Simulation summary

## tetragonal YTiIr₂ (P4/mmm, No. 123)
HSE12s results
electronic density of states near the Fermi level (within about 0.2 eV): 0.642 states/eV per atom
average Fermi velocity: 3.683 10⁵ m/s

## tetragonal MgZrZn (P4/nmm, No. 129), +3.6% isotropic strain within the (001) plane
SCAN results
electronic density of states near the Fermi level (within about 0.2 eV): 0.657 states/eV per atom

## Cd2ScGe (P4/mmm), on the lattice of Mg2ScGe
HSE06 results
electronic density of states near the Fermi level (within about 0.2 eV): 0.265 states/eV per atom

## YCoAl2 (Cmcm), on the lattice of YPdAl2
r2SCAN results
electronic density of states near the Fermi level (within about 0.2 eV): 0.766 states/eV per atom

## WIr2In (P4/mmm)
r2SCAN results
electronic density of states near the Fermi level (within about 0.2 eV): 0.423 states/eV per atom
average Fermi velocity: 7.243 10⁵ m/s
orientationally averaged unscreened plasma frequency: 6.519 eV
intraband plasma energy for polarisation parallel to the basal plane: 6.415 eV
intraband plasma energy for polarisation parallel to the c axis: 6.721 eV
⟨ρλ⟩ (orientational average): 9.201 10⁻¹⁶ Ω m²

## cubic TiFeCoGa (F4̄3m, No. 216)
PBEsol results
electronic density of states near the Fermi level (within about 0.2 eV): 0.192 states/eV per atom
average Fermi velocity: 2.343 10⁵ m/s
G_Hill: 124.2 GPa
Young's modulus (Voigt–Reuss–Hill average): 312.6 GPa
elastic stiffness coefficient c11: 364.1 GPa
elastic stiffness coefficient c12: 141.2 GPa

## rhombohedral Lu₃N₂ (R3̄m, No. 166)
AM05 results
electronic density of states near the Fermi level (within about 0.2 eV): 0.535 states/eV per atom

## O3-LiMoO₂
HSE12s results
electronic density of states near the Fermi level (within about 0.2 eV): 0.189 states/eV per atom
average Fermi velocity: 8.152 10⁵ m/s

## L10 VPt, +1% isotropic strain within the (001) plane
HSE06 results
electronic density of states near the Fermi level (within about 0.2 eV): 0.431 states/eV per atom
average Fermi velocity: 6.824 10⁵ m/s
ΔE vs. the undeformed cell: 4.494 meV per atom
avg. in-plane stress (+ = tension): 4.914 GPa

## HfSnSe2Te2 (C2/m), +1% biaxial strain in the (100) plane
LDA results
electronic density of states near the Fermi level (within about 0.2 eV): 0.466 states/eV per atom

## tetragonal HfPdCu (I4mm, No. 107)
optPBE-vdW results
electronic density of states near the Fermi level (within about 0.2 eV): 0.410 states/eV per atom
average Fermi velocity: 4.903 10⁵ m/s

## LiMgPdSn (F-43m)
HSE06 results
electronic density of states near the Fermi level (within about 0.2 eV): 0.230 states/eV per atom
average Fermi velocity: 11.43 10⁵ m/s

## trigonal WIr₂Si₂ (P3̄m1, No. 164)
r²SCAN+rVV10 results
electronic density of states near the Fermi level (within about 0.2 eV): 0.616 states/eV per atom

## tetragonal TaAlW₆ (P4/mmm, No. 123)
HSE06 results
remark: doubtful
electronic density of states near the Fermi level (within about 0.2 eV): 0.565 states/eV per atom

## 3R-TaS₂, -1% isotropic strain within the (0001) plane
optB88-vdW results
electronic density of states near the Fermi level (within about 0.2 eV): 0.788 states/eV per atom
average Fermi velocity: 2.561 10⁵ m/s
ΔE vs. the undeformed cell: 3.481 meV per atom
avg. in-plane stress (+ = tension): -2.669 GPa

## hexagonal BaPtP (P6̄m2, No. 187)
PBEsol results
electronic density of states near the Fermi level (within about 0.2 eV): 0.606 states/eV per atom
average Fermi velocity: 4.715 10⁵ m/s
orientationally averaged unscreened plasma frequency: 4.553 eV
intraband plasma energy for polarisation parallel to the basal plane: 5.505 eV
intraband plasma energy for polarisation parallel to the c axis: 1.258 eV
⟨ρλ⟩ (orientational average): 16.36 10⁻¹⁶ Ω m²

## tetragonal Ba₂CuO₂F₂ (I4/mmm, No. 139)
PBEsol results
electronic density of states near the Fermi level (within about 0.2 eV): 0.105 states/eV per atom
G_Hill: 38.48 GPa
Young's modulus (Voigt–Reuss–Hill average): 100.9 GPa
elastic stiffness coefficient c11: 169.2 GPa
elastic stiffness coefficient c12: 69.35 GPa
elastic stiffness coefficient c13: 48.96 GPa

## tetragonal Hf₂Sn (I4/mcm, No. 140), at the lattice parameters of Hf₂Ge
r2SCAN results
electronic density of states near the Fermi level (within about 0.2 eV): 0.293 states/eV per atom
orientationally averaged unscreened plasma frequency: 3.669 eV
intraband plasma energy for polarisation parallel to the basal plane: 2.903 eV
intraband plasma energy for polarisation parallel to the c axis: 4.850 eV
⟨ρλ⟩ (orientational average): 23.38 10⁻¹⁶ Ω m²
bulk resistivity × MFP, basal plane: 34.32 10⁻¹⁶ Ω m²

## trigonal Y₃AsTe₂ (P3̄m1, No. 164), +1.5% biaxial (0001) strain at constant perpendicular cell length
HISS+SOC results
electronic density of states near the Fermi level (within about 0.2 eV): 0.388 states/eV per atom
ΔE vs. the undeformed cell: 6.064 meV per atom
avg. in-plane stress (+ = tension): 2.272 GPa

## orthorhombic Ti₃InB₄ (Pmmm, No. 47)
vdW-DF-cx results
electronic density of states near the Fermi level (within about 0.2 eV): 0.416 states/eV per atom

## orthorhombic PtCu₂Al₄ (Cmmm, No. 65)
r²SCAN+SOC results
electronic density of states near the Fermi level (within about 0.2 eV): 0.175 states/eV per atom

## Al3W2V (P4/mmm)
r²SCAN+SOC results
remark: doubtful
electronic density of states near the Fermi level (within about 0.2 eV): 0.869 states/eV per atom

## tetragonal TaTi₂Mo₅ (I4/mmm, No. 139)
LDA (VWN) results
electronic density of states near the Fermi level (within about 0.2 eV): 0.925 states/eV per atom

## cubic TaRuCu₄ (F4̄3m, No. 216)
LDA results
electronic density of states near the Fermi level (within about 0.2 eV): 0.636 states/eV per atom